Calculated properties

r²SCAN+rVV10 predicts that cubic Br₆CaGeRb₂ [Fm-3m] has a formation energy from the elements of -1.65 eV per atom. DFT (r2SCAN) gives tetragonal GeLaNi₂P [P4/nmm] a formation energy from the elements of -0.92 eV per atom. DFT (r2SCAN) predicts that YMg8Zn4 [I4/mmm] has a formation energy from the elements of -0.14 eV per atom. DFT (r2SCAN) gives hexagonal BaCCuF₂O₃ [P6₃/m] a formation energy from the elements of -2.31 eV per atom. DFT (r2SCAN) predicts that rhombohedral Mg₃As₂ (magnesium arsenide) [R-3c] has a formation energy from the elements of -0.72 eV per atom. In experiments on Mg3As2 (phase not stated), the formation enthalpy is -88.8 kcal/mol, or -0.77 eV/atom (298 K). r²SCAN+rVV10 predicts that orthorhombic AuBr₂Cl₂K₂ [Fmmm] has a formation energy from the elements of -1.35 eV per atom. r²SCAN+rVV10 predicts that trigonal Cl₆LiNpPb [P-31c] has a formation energy from the elements of -2.01 eV per atom. r²SCAN+rVV10 predicts that monoclinic Br₂Cs₆FI₃ [C2/m] has a formation energy from the elements of -2.00 eV per atom. DFT (r2SCAN) predicts that Sc8Co2Al [C2/m] has a formation energy from the elements of -0.12 eV per atom. DFT (r2SCAN) gives monoclinic CeN₃TaZr [P2₁/m] a formation energy from the elements of -1.70 eV per atom. DFT (r2SCAN) predicts that orthorhombic NaSCN (sodium thiocyanate) [Pnma] has a formation energy from the elements of -0.45 eV per atom. In the lab, it shows a formation enthalpy of -41.73 kcal/mol (thiocyanate, 298 K). DFT (r2SCAN) gives monoclinic Ca₄IrSn [C2/c] a formation energy from the elements of -0.53 eV per atom. DFT (r2SCAN) predicts that ScZrTaO6 [P42nm] has a formation energy from the elements of -3.53 eV per atom. DFT (r2SCAN) gives monoclinic Ba₄PdRh [P2₁/c] a formation energy from the elements of -0.32 eV per atom. r²SCAN+rVV10 gives monoclinic CrCsSe₄Sn [Pm] a formation energy from the elements of -0.89 eV per atom. DFT (r2SCAN) gives orthorhombic CaPtY₂ [Cmcm] a formation energy from the elements of -0.66 eV per atom. DFT (r2SCAN) gives tetragonal As₄BaCo₆ [I4/mmm] a formation energy from the elements of -0.26 eV per atom. DFT (r2SCAN) predicts that orthorhombic S₂TaV₅ [Immm] has a formation energy from the elements of -0.56 eV per atom. DFT (r2SCAN) predicts that tetragonal Au₂CaGa₂ [I4/mmm] has a formation energy from the elements of -0.58 eV per atom. DFT (r2SCAN) predicts that orthorhombic Cu₅Rh₆Sb [Cmmm] has a formation energy from the elements of -0.03 eV per atom. DFT (r2SCAN) gives orthorhombic Ag₃LiSr₄ [Pmm2] a formation energy from the elements of -0.21 eV per atom. DFT (r2SCAN) gives La2Pd5Ag [I4/mmm] a formation energy from the elements of -0.72 eV per atom. DFT (r2SCAN) gives trigonal Mg₂Rh₃Sb [P-3m1] a formation energy from the elements of -0.64 eV per atom. DFT (r2SCAN) gives orthorhombic AlY₂Zn₂ [Immm] a formation energy from the elements of -0.43 eV per atom. r²SCAN+rVV10 gives triclinic BaPtS₆ [P-1] a formation energy from the elements of -0.66 eV per atom. r²SCAN+rVV10 predicts that rhombohedral In₃Te₈Y₃Zr [R-3m] has a formation energy from the elements of -1.11 eV per atom. r²SCAN+rVV10 predicts that rhombohedral Ac₃K₄LaSe₈ [R-3m] has a formation energy from the elements of -2.09 eV per atom. DFT (r2SCAN) gives rhombohedral Bi₆O₁₂Sb [R-3] a formation energy from the elements of -1.28 eV per atom. DFT (r2SCAN) predicts that NbMnNi [Imma] has a formation energy from the elements of -0.14 eV per atom. DFT (r2SCAN) predicts that orthorhombic Al₂IrPd₂ [Cmmm] has a formation energy from the elements of -0.85 eV per atom. r²SCAN+U gives monoclinic Co₃CuLiO₈ [C2/m] a formation energy from the elements of -0.99 eV per atom. DFT (r2SCAN) gives monoclinic CrLi₂Se₄V [P2/m] a formation energy from the elements of -1.12 eV per atom.